Computed values

r2SCAN+rVV10 run on amorphous SiO2 with 4.1 F per nm², etch step (*O)2SiF2 + CF3(g) → (*O)SiF2• + *OCF3 (CF3• breaking the Si-O back bond, from the O side), at a site with one Si that starts bonded to F at 1.56, F at 1.58, O at 1.60 and O at 1.61 Å, whose 1.61 Å bond breaks, 1.45 nm² cell (remark: one patch of a glass that a learned potential made; one site of one small amorphous model; the surface is metastable, as it has a lower form) finished: length of the new O-C bond in the product = 1.37 Å